r2SCAN+rVV10 predicts that LaAg(CO3)2 (Pmc21) has a mass per unit volume of 5.00 g/cm3, a decomposition energy (negative if stable) of 0 meV per atom and an atomisation energy per atom of 5.98 eV atom⁻¹.

DFT-r2SCAN predicts that NaCl-type SrO has a mass per unit volume of 5.01 g/cm3, a decomposition energy (negative if stable) of -830 meV per atom and an atomisation energy per atom of 5.29 eV atom⁻¹. As measured, it has a density of 5.009 g/cm³ (rock salt, 298 K, X-ray density) and a cohesive energy of 1002 kJ/mol (atomization energy of the solid, per formula unit).

r2SCAN+rVV10 predicts that Sn$_{3}$CrAg$_{8}$Te$_{4}$S$_{8}$ (Fmm2) has a mass per unit volume of 5.43 g/cm3, a decomposition energy (negative if stable) of 131 meV per atom and an atomisation energy per atom of 3.32 eV atom⁻¹.

DFT-r2SCAN predicts that RuNi$_{3}$Ge$_{4}$ (Pm) has a mass per unit volume of 8.62 g/cm3, a decomposition energy (negative if stable) of 18 meV per atom, an atomisation energy per atom of 4.74 eV atom⁻¹ and a density of states at the Fermi energy of 0.25 per eV per atom.